SevenNet-0 (machine-learned potential) predicts that Mg3SnGe2Si2N8 (P1, triclinic) (remark: doubtful: the cell and its end members may not have kept one structure) has an E_mix (ref. Mg2GeSiN4 and Sn2GeSiN4, both Pc) of 71.31 meV per atom.